α-In2Se3 vdW bilayer stacked AcBbA BcCaB with fourfold coordination in the two inner cation planes, compressed along the stacking direction at 8 GPa, stacking written bottom first, anions in caps / optB86b-vdW (remark: not checked against measurements; a layer's own planes slip at some shifts, so it may keep its form only by symmetry; the stacking is a saddle in r2SCAN+rVV10 once the layers' own planes may shear) / electrostatic potential difference (vacuum above minus vacuum below) -12.1 mV / interlayer shear mode of rigid layers 28.6 cm^-1 / layer-breathing mode (LBM) frequency for rigid layers 47.5 cm^-1 / difference in mean electrostatic potential at the atomic sites (upper layer minus lower) -4.1 mV
bilayer of WSSe (S-W-Se from the bottom) on MoSSe (Se-Mo-S from the bottom) in AbA BcB stacking, sites labeled bottom to top, uppercase for anions and lowercase for cations, strained to the same lattice parameter / rev-vdW-DF2 (remark: not checked against measurements) / electrostatic potential difference (vacuum above minus vacuum below) -55.7 mV / interlayer shear mode of rigid layers 18.4 cm^-1 / layer-breathing mode (LBM) frequency for rigid layers 30.9 cm^-1
MoSSe on WSe2 (bilayer, AbA BcB, S-Mo-Se bottom to top), sites labeled bottom to top, uppercase for anions and lowercase for cations, strained to the same lattice parameter / rev-vdW-DF2 in Quantum ESPRESSO on VASP's geometries (remark: not checked against measurements; a Janus layer's step is sensitive to this code's pseudopotentials) / electrostatic potential difference (vacuum above minus vacuum below) 462.6 mV
a bilayer of H-WSTe (Te-W-S from the bottom) on MoSe2 in AbA CbC stacking, sites lettered from the bottom, anions in capitals, strained to a common lattice / HSE06-D3(BJ) on r²SCAN+rVV10 geometries (remark: not checked against measurements) / electrostatic potential difference (vacuum above minus vacuum below) -1386.3 mV